Y2CoAl4Ge2, (001) slab, roughly 10 angstroms thick, using the ordered phase's crystallographic axes, outermost yttrium atoms replaced by scandium / DFT-PBEsol / density of states within about 0.2 eV of the Fermi energy: 0.601 states/eV per atom
ZrTaSn2Se8 (#10), nanosheet, 1-layer slab / DFT (LDA) / density of states within about 0.2 eV of the Fermi energy: 0.210 states/eV per atom
Y3Au2Zn, (110) slab, ~13 Å thick, outermost Au replaced by Cu / DFT-PBEsol / density of states within about 0.2 eV of the Fermi energy: 0.855 states/eV per atom
TiPd4 (#87) / BLYP / density of states within about 0.2 eV of the Fermi energy: 0.987 states/eV per atom